Simulation summary

We ran r2SCAN+rVV10 on BaAg2SnSe2S2 (No. 5) and found that its elastic stiffness C11 is 73.1 GPa, its elastic stiffness C12 is 24.4 GPa, its elastic stiffness C13 is 33.6 GPa, its elastic stiffness C22 is 49.5 GPa, its elastic stiffness C23 is 26.8 GPa and its elastic stiffness C33 is 73.6 GPa.